First-principles data

Calculations on an N atom (bonded to 3 C, and to Ru of the surface; one of 2 alike) of intact adsorbed 1,3-dimethylimidazol-2-ylidene on clean Ru(0001) surface (areal coverage of 0.99 per square nanometer) with r²SCAN+rVV10 yield a N–C bond length of 1.46 Å, an adsorbate–surface N–Ru bond length of 2.07 Å and a Δz above the uppermost heavy atom of the adsorbate-free surface of 2.0 Å.
Calculations on an N atom (in C10H31N5Ta; bonded to 2 C and Ta; one of 4 alike) of reacted Ta(NMe2)5 (turned into C10H31N5Ta (with H from the slab, on O)) on OH-terminated amorphous SiO2 (4.1 OH nm⁻²) (areal coverage of 0.69 per square nanometer) with r²SCAN+rVV10 (remark: one small patch, and a learned potential made the glass; the surface is metastable, as it has a lower form; other products may be lower) yield a N–C bond length of 1.45 Å, a N–Ta bond length of 2.05 Å and a Δz above the uppermost heavy atom of the adsorbate-free surface of 1.3 Å.
With r²SCAN+rVV10, we obtain for an N atom (in C6H18N3Zr; bonded to 2 C and Zr; accepting an H bond from N; one of 3 alike) of the adsorbed product of the step N-H* + Zr(NMe2)4 → N-Zr(NMe2)3* + HNMe2 on NH2/NH-terminated β-Si3N4(0001) with 6.0 NH2 nm⁻² and 6.0 NH nm⁻² (areal coverage of 0.67 per square nanometer) (remark: the product may have lower forms) a N–C bond length of 1.45 Å, a N–Zr bond length of 2.14 Å, a H···acceptor distance of the hydrogen bond accepted from N of 2.13 Å and a Δz above the uppermost heavy atom of the adsorbate-free surface of 2.5 Å.
With r²SCAN+rVV10, we obtain for an N atom (bonded to 2 C and Si) of intact adsorbed SiH3(NiPr2) on Mo(110)-(2×1) with 0.5 ML of O in threefold hollow sites (areal coverage of 0.89 per square nanometer) (remark: at best metastable, as a reacted form is lower) a N–C bond length of 1.48 Å, a N–Si bond length of 1.69 Å and a Δz above the uppermost heavy atom of the adsorbate-free surface of 3.2 Å.
With r²SCAN+rVV10, we obtain for an N atom (bonded to 3 C, and to Ir of the surface) of intact adsorbed NMe3 on clean Ir(111) surface (areal coverage of 0.98 per square nanometer) a N–C bond length of 1.48 Å, an adsorbate–surface N–Ir bond length of 2.25 Å and a Δz above the uppermost heavy atom of the adsorbate-free surface of 2.4 Å.
With r²SCAN+rVV10, we obtain for an N atom (in C6H16NSi; bonded to 2 C and Si, and to Si of the surface) of reacted SiH3(NiPr2) (split into C6H16NSi (on Si) and H (on Si)) on bare Si(100) p(2×2) surface with tilted dimers (areal coverage of 0.85 per square nanometer) (remark: other products may be lower) a N–C bond length of 1.53 Å, a N–Si bond length of 1.89 Å, an adsorbate–surface N–Si bond length of 2.00 Å and a Δz above the uppermost heavy atom of the adsorbate-free surface of 1.6 Å.
Calculations on an N atom (bonded to 2 C and Hf; accepting an H bond from O; one of 2 alike) of intact adsorbed Hf(NMe2)4 on amorphous InGaZnO4 with 6.9 OH per nm² (coverage 0.86 per nm²) with r²SCAN+rVV10 (remark: one small patch, and a learned potential made the glass; the surface is metastable, as it has a lower form) yield a N–C bond length of 1.46 Å, a N–Hf bond length of 2.09 Å, a H···acceptor distance of the hydrogen bond accepted from O of 1.83 Å and a Δz above the uppermost heavy atom of the adsorbate-free surface of 0.7 Å.
Calculations on an N atom (bonded to 2 C and Hf; accepting an H bond from O) of intact adsorbed HfCp(NMe2)3 on OH-terminated amorphous HfO2 (6.7 OH nm⁻²) (areal coverage of 0.84 per square nanometer) with r²SCAN+rVV10 (remark: one small patch, and a learned potential made the glass; at best metastable, as a reacted form is lower; a bond of the surface opens) yield a N–C bond length of 1.46 Å, a N–Hf bond length of 2.08 Å, a H···acceptor distance of the hydrogen bond accepted from O of 1.78 Å and a Δz above the uppermost heavy atom of the adsorbate-free surface of 1.1 Å.